Simulation summary

Task: estimate the r2SCAN+rVV10 result for the band of the antisymmetric N-C stretch of CH3 bonded to N (mixed with the rock of CH3 bonded to N; the higher in wavenumber of 2 such; one mode per cell) at the reacting site after the step O-HfCl3* + Me2NNH2 → O-HfCl2(NHNMe2)* + HCl (earlier: HfCl4 binds at O-H and loses Cl as HCl) on low-cristobalite SiO₂(101) (single-silanol coverage: 4.9 nm⁻²) (1.6 nm² cell) (remark: the product may have lower forms).
Answer: average bond length for the stretching mode 1.469 Å, longitudinal interatomic force constant (Cartesian IFC) of the bond 17.7 eV/Å² and relative contribution of the named vibration to the band 51 %